Ta in Im-3m, Re on Ta's site at the 1/2⟨111⟩ 71° mixed dislocation, dislocation with b = 1/2⟨111⟩ lying along ⟨111⟩ in the (110) slip plane, defect–image distance 8.5 Å along the line by r²SCAN on PBEsol geometries (remark: this method missed its lab check) => segregation energy to the dislocation, sign chosen so that positive means attraction 0.10 eV
AlN in P63mc, Ge on Al's site at the threading screw (c-type) dislocation, [0001] Burgers vector, [0001] line, energetically preferred core among those found, defect–defect distance along the line 10.0 Å by DFT (r2SCAN) (remark: this method missed its lab check in Si) => dislocation binding energy of the defect with charge +1, positive if attractive 0.39 eV, dislocation binding energy of the defect with charge 0, positive if attractive 2.63 eV, dislocation binding energy of the defect with charge -1, positive if attractive 4.16 eV
Ni in Fm-3m, Rh on Ni's site at the 1/2⟨110⟩ edge dislocation, dislocation with b = 1/2⟨110⟩ lying along ⟨112⟩ in the (111) slip plane, defect–image distance 8.7 Å along the line by RPBE (remark: the same calculation in r2SCAN missed its lab check) => segregation energy to the dislocation, sign chosen so that positive means attraction 0.19 eV
GaP in F-43m, Te on P's site at the Ga core of the Lomer edge dislocation, Burgers vector 1/2⟨110⟩, line along ⟨110⟩, glide plane (001), core structure: 5/7 ring, one defect per 15.4 Å of line by HSE06 on r²SCAN geometries (remark: the same calculation in r2SCAN missed its lab check in Si; includes the potential of a charged line, which depends on the cell; the crystal between the cell's cores is strongly sheared) => binding energy to the dislocation (positive = attractive) at a Fermi level 0.5 eV above the VBM 1.27 eV, binding energy to the dislocation (positive = attractive) at a Fermi level 1.59 eV above the VBM 1.27 eV
Au in Fm-3m, Ti on Au's site at the 1/2⟨110⟩ 60° dislocation, dislocation with b = 1/2⟨110⟩ lying along ⟨110⟩ in the (111) slip plane, defect–image distance 8.7 Å along the line by DFT-PBEsol (remark: the same calculation in r2SCAN missed its lab check in other metals; only the best place tried, as it's hardly bound or is repelled) => segregation energy to the dislocation, sign chosen so that positive means attraction -0.05 eV
BAs in F-43m, Ge on As's site at the As core of the 90° Shockley partial, Burgers vector 1/6⟨112⟩, line along ⟨110⟩, glide plane (111), core structure: glide set, with the double-period reconstruction, one defect per 13.5 Å of line by dielectric-dependent r²SCAN hybrid on r²SCAN geometries (remark: the same calculation in r2SCAN missed its lab check in Si; the clean core has a lower form, which was corrected for; includes the potential of a charged line, which depends on the cell) => dislocation binding energy of the defect with charge -1, positive if attractive 1.20 eV
GaAs in F-43m, Al on Ga's site at the As core of the 30° Shockley partial, Burgers vector 1/6⟨112⟩, line along ⟨110⟩, glide plane (111), core structure: glide set, with its core atoms paired along the line, one defect per 16.0 Å of line by HSE06 on r²SCAN geometries (remark: the same calculation in r2SCAN missed its lab check in Si; only the best place tried, as it's hardly bound or is repelled) => dislocation binding energy of the defect with charge 0, positive if attractive 0.01 eV
Zr in P63/mmc, interstitial H at the prismatic ⟨a⟩ edge dislocation, Burgers vector 1/3⟨11-20⟩, line along [0001], glide plane (1-100), one defect per 10.2 Å of line by RPBE on PBEsol geometries (remark: the same calculation in r2SCAN missed its lab check in other metals) => segregation energy to the dislocation, sign chosen so that positive means attraction 0.20 eV
SiC in P63mc, Sc on Si's site at the Si core of the basal 90° Shockley partial, 4H polytype, Burgers vector 1/3⟨1-100⟩, line along ⟨11-20⟩, glide plane (0001), core structure: glide set, with the single-period reconstruction, one defect per 12.3 Å of line by HSE06 on r²SCAN geometries (remark: the same calculation in r2SCAN missed its lab check in Si; the clean core has a lower form, which was corrected for) => binding energy to the dislocation (positive = attractive) at a Fermi level 0.76 eV above the VBM 2.78 eV, binding energy to the dislocation (positive = attractive) at a Fermi level 2.61 eV above the VBM 1.28 eV
Ge in Fd-3m, Cr on Ge's site at the 30° Shockley partial, Burgers vector 1/6⟨112⟩, line along ⟨110⟩, glide plane (111), core structure: glide set, with its core atoms paired along the line, one defect per 16.1 Å of line by HSE06 on r²SCAN geometries (remark: the same calculation in r2SCAN missed its lab check in Si; an electronic state is unsure) => dislocation binding energy of the defect with charge -1, positive if attractive 0.89 eV
Si in Fd-3m, interstitial Ga at the 30° Shockley partial, Burgers vector 1/6⟨112⟩, line along ⟨110⟩, glide plane (111), core structure: glide set, with its core atoms paired along the line, one defect per 15.4 Å of line by HSE06 on r²SCAN geometries (remark: the same calculation in r2SCAN missed its lab check) => binding energy to the dislocation (positive = attractive) at a Fermi level 0.16 eV above the VBM 1.60 eV, binding energy to the dislocation (positive = attractive) at a Fermi level 1.11 eV above the VBM 1.76 eV
Ag in Fm-3m, interstitial S at the 1/2⟨110⟩ edge dislocation, dislocation with b = 1/2⟨110⟩ lying along ⟨112⟩ in the (111) slip plane, defect–image distance 9.9 Å along the line by r²SCAN on PBEsol geometries (remark: this method missed its lab check) => segregation energy to the dislocation, sign chosen so that positive means attraction 1.13 eV
InP in F-43m, O on P's site at the P core of the 30° Shockley partial, Burgers vector 1/6⟨112⟩, line along ⟨110⟩, glide plane (111), core structure: glide set, with its core atoms paired along the line, one defect per 16.7 Å of line by HSE06 on r²SCAN geometries (remark: the same calculation in r2SCAN missed its lab check in Si; includes the potential of a charged line, which depends on the cell) => Eb to the dislocation (Eb > 0 attractive), EF at midgap, q_core = -1, q_bulk = +1 0.90 eV, dislocation binding energy of the defect with charge +1, positive if attractive 0.51 eV
AlP in F-43m, Mg on Al's site at the Al core of the 30° Shockley partial, Burgers vector 1/6⟨112⟩, line along ⟨110⟩, glide plane (111), core structure: glide set, with its core atoms paired along the line, one defect per 15.5 Å of line by dielectric-dependent r²SCAN hybrid on r²SCAN geometries (remark: the same calculation in r2SCAN missed its lab check in Si; includes the potential of a charged line, which depends on the cell) => defect–dislocation binding energy (>0 attractive), Fermi level 55% up the band gap, core charge +1, bulk charge -1 1.02 eV
ZnSe in F-43m, Fe on Zn's site at the perfect screw dislocation, b = 1/2⟨110⟩, u = ⟨110⟩, minimum-energy core found, linear defect density of one per 16.0 Å by dielectric-dependent r²SCAN hybrid on r²SCAN geometries (remark: the same calculation in r2SCAN missed its lab check in Si) => dislocation binding energy of the defect with charge 0, positive if attractive 0.20 eV
ZnS in F-43m, N on S's site at the S core of the 30° Shockley partial, Burgers vector 1/6⟨112⟩, line along ⟨110⟩, glide plane (111), core structure: glide set, unreconstructed, one defect per 15.2 Å of line by HSE06 on r²SCAN geometries (remark: the same calculation in r2SCAN missed its lab check in Si; only the best place tried, as it's hardly bound or is repelled; includes the potential of a charged line, which depends on the cell) => Eb to the dislocation (Eb > 0 attractive), EF at midgap, q_core = +1, q_bulk = -1 0.13 eV
GaN in P63mc, interstitial Be at the threading screw (c-type) dislocation, [0001] Burgers vector, [0001] line, energetically preferred core among those found, defect–defect distance along the line 10.4 Å by DFT (r2SCAN) (remark: this method missed its lab check in Si) => binding energy to the dislocation (positive = attractive) at a Fermi level 1.02 eV above the VBM 2.64 eV, binding energy to the dislocation (positive = attractive) at a Fermi level 2.25 eV above the VBM 5.10 eV
GaSb in F-43m, P on Sb's site at the Sb core of the 90° Shockley partial, Burgers vector 1/6⟨112⟩, line along ⟨110⟩, glide plane (111), core structure: glide set, with the double-period reconstruction, one defect per 17.3 Å of line by HSE06 on r²SCAN geometries (remark: the same calculation in r2SCAN missed its lab check in Si; an electronic state is unsure) => dislocation binding energy of the defect with charge 0, positive if attractive 0.40 eV
AlAs in F-43m, Mg on Al's site at the Al core of the 30° Shockley partial, Burgers vector 1/6⟨112⟩, line along ⟨110⟩, glide plane (111), core structure: glide set, with its core atoms paired along the line, one defect per 16.1 Å of line by dielectric-dependent r²SCAN hybrid on r²SCAN geometries (remark: the same calculation in r2SCAN missed its lab check in Si; includes the potential of a charged line, which depends on the cell) => Eb to the dislocation (Eb > 0 attractive), EF at midgap, q_core = +1, q_bulk = -1 0.64 eV
C in Fd-3m, O on C's site at the 30° Shockley partial, Burgers vector 1/6⟨112⟩, line along ⟨110⟩, glide plane (111), core structure: glide set, with its core atoms paired along the line, one defect per 10.1 Å of line by DFT (r2SCAN) (remark: this method missed its lab check in Si) => dislocation binding energy of the defect with charge 0, positive if attractive 3.29 eV, dislocation binding energy of the defect with charge +1, positive if attractive 3.05 eV, dislocation binding energy of the defect with charge -1, positive if attractive 3.91 eV
ZnO in P63mc, Hg on Zn's site at the perfect basal screw dislocation, Burgers vector 1/3⟨11-20⟩, line along ⟨11-20⟩, core structure: shuffle set, in the middle of a six-membered ring, one defect per 12.9 Å of line by dielectric-dependent r²SCAN hybrid on r²SCAN geometries (remark: the same calculation in r2SCAN missed its lab check in Si) => dislocation binding energy of the defect with charge 0, positive if attractive 0.69 eV
CdTe in F-43m, interstitial Cu at the Cd core of the 30° Shockley partial, Burgers vector 1/6⟨112⟩, line along ⟨110⟩, glide plane (111), core structure: glide set, unreconstructed, one defect per 18.5 Å of line by HSE06 on r²SCAN geometries (remark: the same calculation in r2SCAN missed its lab check in Si; includes the potential of a charged line, which depends on the cell) => binding energy to the dislocation (positive = attractive) at a Fermi level 0.38 eV above the VBM 0.07 eV, binding energy to the dislocation (positive = attractive) at a Fermi level 1.46 eV above the VBM 0.60 eV
AlSb in F-43m, Au on Al's site at the Al core of the 30° Shockley partial, Burgers vector 1/6⟨112⟩, line along ⟨110⟩, glide plane (111), core structure: glide set, with its core atoms paired along the line, one defect per 17.5 Å of line by HSE06 on r²SCAN geometries (remark: the same calculation in r2SCAN missed its lab check in Si) => binding energy to the dislocation (positive = attractive) at a Fermi level 0.28 eV above the VBM 1.48 eV, binding energy to the dislocation (positive = attractive) at a Fermi level 1.35 eV above the VBM 0.01 eV
Al in Fm-3m, Pt on Al's site at the 1/2⟨110⟩ 60° dislocation, Burgers vector 1/2⟨110⟩, line along ⟨110⟩, glide plane (111), one defect per 8.5 Å of line by DFT-PBEsol (remark: the same calculation in r2SCAN missed its lab check) => segregation energy to the dislocation, sign chosen so that positive means attraction 0.26 eV